When cubic NiMnSb(110)/β-SiB$_3$(110) is calculated with r2SCAN+rVV10, the smallest cross-interface atomic separation is 2.05 Å and the interfacial dipole shift is 0.247 eV.
When PtSi on ZnS(110) is calculated with r²SCAN, the energy per unit interface area is 0.969 J m⁻².
We ran r2SCAN+rVV10 on chalcopyrite MgGeAs$_2$(110)/tetragonal MnO$_2$(100) and found that its separation work is 1.48 J m⁻², its smallest cross-interface atomic separation is 1.84 Å and its interfacial dipole shift is -1.96 eV.
We ran r2SCAN+rVV10 with HSE06 band edges on the cubic GeTe(100)/orthorhombic MoO$_3$(100) heterointerface and found that its valence band offset ΔE$_v$ (positive if lower in MoO$_3$) is 3.20 eV and its conduction band offset ΔE$_c$ (positive if lower in MoO$_3$) is 0.274 eV.
We ran r2SCAN+rVV10 on Fm-3m Al(111) on Pmc21 ScAlN2(110) [wurtzite (10-10)], fit 3 and found that its smallest cross-interface atomic separation is 1.90 Å and its interfacial dipole shift is 1.59 eV.
We ran r2SCAN+rVV10 with HSE06 band edges on the W(110)/1L-SnS contact (remark: the sheet didn't stay whole; this method failed a lab check: a barrier's change between two contacts, against spectra) and found that its electron Schottky barrier is 0.752 eV and its hole Schottky barrier is 1.39 eV.
When In0.5Al0.5As0.25Sb0.75/GaSb on GaSb(001) is calculated with HSE06 + spin-orbit coupling, the conduction band offset ΔE$_c$ (positive if lower in In$_{0.5}$Al$_{0.5}$As$_{0.25}$Sb$_{0.75}$) is -0.126 eV, the valence band offset ΔE$_v$ (positive if lower in GaSb) is -0.268 eV, the computed band gap E$_g$ of In$_{0.5}$Al$_{0.5}$As$_{0.25}$Sb$_{0.75}$ is 0.983 eV and the computed band gap E$_g$ of GaSb is 0.589 eV.
When the Al$_{0.5}$La$_{0.5}$O$_{1.29}$N$_{0.14}$/4H-SiC interface is calculated with r2SCAN with hybrid band edges (remark: a learned potential made the glass; this method failed a lab check: barrier for electrons), the conduction band offset (Al$_{0.5}$La$_{0.5}$O$_{1.29}$N$_{0.14}$ relative to 4H-SiC) is 0.627 eV.
When a (1 0 $\bar{1}$)-oriented surface of Y$_5$ZrN$_6$ (yttrium zirconium nitride) (C2/m, No. 12) is calculated with r²SCAN, the workfunction is 1.88 eV.
When the Sr$_{0.5}$Ca$_{0.5}$ZrO$_3$/KNbO$_3$ heterojunction (substrate: KNbO$_3$(001)) is calculated with a dielectric-dependent hybrid + spin-orbit coupling, the valence band offset ΔE$_v$ (positive if lower in KNbO$_3$) is -0.525 eV, the computed band gap E$_g$ of Sr$_{0.5}$Ca$_{0.5}$ZrO$_3$ is 5.98 eV and the computed band gap E$_g$ of KNbO$_3$ is 2.89 eV.
We ran r2SCAN+rVV10 on orthorhombic PtGe$_2$(010)/orthorhombic BeSiN$_2$(100) and found that its smallest cross-interface atomic separation is 1.88 Å and its interfacial dipole shift is 0.00101 eV.
We ran r²SCAN on Ba$_3$MgTaNbO$_9$ (P3m1, No. 156) and found that its E$_f$ is -3.26 eV/atom.
We ran r2SCAN+rVV10 on P312 SrGeTeO6(0001) on P63/mmc MoSe2(0001) and found that its separation work is 0.311 J m⁻², its smallest cross-interface atomic separation is 3.13 Å and its interfacial dipole shift is -0.452 eV.
We ran r2SCAN+rVV10 on hexagonal Sr(10$\bar{1}$0)/cubic TaN(100), fit 2 and found that its separation work is 1.17 J m⁻², its smallest cross-interface atomic separation is 2.55 Å and its Φ(Sr) − Φ(TaN) is -0.449 eV.
We ran r2SCAN+rVV10 on bcc Na(111)/TaN(10$\bar{1}$0) [P$\bar{6}$2m], fit 4 and found that its separation work is 1.96 J m⁻², its smallest cross-interface atomic separation is 2.40 Å and its Φ(Na) − Φ(TaN) is -1.11 eV.
We ran r²SCAN on the InGaP$_2$(110)/Cu interface and found that its energy per unit interface area is 1.00 J m⁻².
We ran r²SCAN on TiV$_3$C$_4$ (titanium vanadium carbide) (Pm$\bar{3}$m, No. 221) and found that its bulk modulus B is 306 GPa.
When the defect chalcopyrite ZnAl$_2$Se$_4$(100)/tetragonal BaMoO$_4$(001) heterointerface is calculated with r2SCAN+rVV10 with HSE06 band edges, the valence band offset ΔE$_v$ (positive if lower in BaMoO$_4$) is 0.323 eV and the conduction band offset ΔE$_c$ (positive if lower in BaMoO$_4$) is -1.97 eV.
We ran r2SCAN+rVV10 on hexagonal Mg(0001)/hexagonal GaS(0001) (remark: this method failed a lab check: work of separation) and found that its separation work is 0.215 J m⁻².
We ran r2SCAN+rVV10 on P41212 TeO2(101) on Pnnm FeSe2(010) and found that its separation work is 0.393 J m⁻², its smallest cross-interface atomic separation is 2.83 Å and its interfacial dipole shift is -0.223 eV.
When the rhombohedral RbNdO$_2$(10$\bar{1}$4)/rhombohedral Al$_2$O$_3$(11$\bar{2}$3) heterointerface is calculated with r2SCAN+rVV10 with HSE06 band edges (remark: 4f levels left out), the valence band offset ΔE$_v$ (positive if lower in Al$_2$O$_3$) is 0.491 eV and the conduction band offset ΔE$_c$ (positive if lower in Al$_2$O$_3$) is -2.92 eV.
When AlGeTe$_3$ (P$\bar{3}$1m, No. 162) is calculated with r²SCAN, the atomic volume is 31.4 Å^3/atom.
We ran r2SCAN+rVV10 with HSE06 band edges on the Ru(10$\bar{1}$1)/1L-MoS$_2$ contact (remark: this method failed a lab check: a barrier's change between two contacts, against spectra) and found that its electron Schottky barrier is 0.896 eV and its hole Schottky barrier is 1.18 eV.
When cubic GaAs(110)/cubic PbTiO$_3$(100), fit 3 is calculated with r2SCAN+rVV10, the separation work is 0.717 J m⁻², the smallest cross-interface atomic separation is 1.95 Å and the interfacial dipole shift is 0.452 eV.
We ran r2SCAN+rVV10 on cubic TaC(100)/cubic CoGa(110) and found that its separation work is 2.11 J m⁻², its smallest cross-interface atomic separation is 1.88 Å and its Φ(TaC) − Φ(CoGa) is -1.29 eV.
We ran r2SCAN+rVV10 on cubic YZn(110)/cubic Ca$_3$SnO(110) and found that its smallest cross-interface atomic separation is 3.11 Å and its interfacial dipole shift is 1.36 eV.
When the rhombohedral Pt$_2$Te$_3$(0001)/rock-salt MgO(100) interface is calculated with r2SCAN+rVV10 with HSE06 band edges (remark: this method failed a lab check: a barrier's change between two metals on one substrate), the electron Schottky barrier is 4.61 eV and the hole Schottky barrier is 2.08 eV.
When the Mg-terminated cubic perovskite-type KMgF$_3$(001)/Al(111) interface is calculated with r2SCAN+rVV10 (remark: this method failed a lab check: a work of adhesion's change between two substrates), the ideal work of separation (W$_{sep}$) is 0.360 J m⁻², the adhesion energy W$_{ad}$ (capped at twice the metal's surface energy) is 0.363 J m⁻² and the Young contact angle θ$_Y$ is 130 degrees.
When the β-W(110)/tetragonal CdZnTe$_2$(112) [zincblende (110)] interface is calculated with r2SCAN+rVV10 with HSE06 band edges (remark: this method failed a lab check: a barrier's change between two metals on one substrate), the electron Schottky barrier is 0.692 eV and the hole Schottky barrier is 0.837 eV.
We ran r2SCAN+rVV10 on cubic CaO(100)/trigonal MgAl$_2$C$_2$(0001) and found that its separation work is 0.746 J m⁻², its smallest cross-interface atomic separation is 1.95 Å and its interfacial dipole shift is -1.96 eV.
We ran r2SCAN+rVV10 with HSE06 band edges on the tetragonal CsAuCl$_3$(112)/tetragonal CuGaS$_2$(110) heterointerface and found that its valence band offset ΔE$_v$ (positive if lower in CuGaS$_2$) is -0.142 eV and its conduction band offset ΔE$_c$ (positive if lower in CuGaS$_2$) is -1.49 eV.
We ran r2SCAN+rVV10 on InOBr/WTeSe bilayer and found that its adhesion energy is 12.8 meV/Å², its van der Waals gap is 3.47 Å and its dipole-induced potential step at the interface is 0.0355 eV.